DFT results

With PBEsol+D3, we obtain for a neutral missing Te atom (5-fold site) in beta-TeI in C2/m (24-atom cell, I-rich) (remark: doubtful: it includes the strain energy of another functional's geometry) a formation energy of 0.83 eV.

Calculations on a neutral In interstitial in In2Ga2S3Te in Pm (32-atom cell, from the pure elements) with HSE (remark: doubtful: it includes the strain energy of another functional's geometry) yield a formation energy of 2.14 eV.